formula; symmetry; method; real dielectric function ε_1(633 nm); imaginary part of the dielectric function at 633 nm
Y2Rh4ZnGe3; P-4m2; r2SCAN; -1.7; 16
Zr5SiSb3; P63/mcm; r2SCAN; -3.5; 20
GaCd2AgO4; I-42m; r2SCAN; 4.4; 1.7
SnCr4Nb; F-43m; r2SCAN; 4.3; 32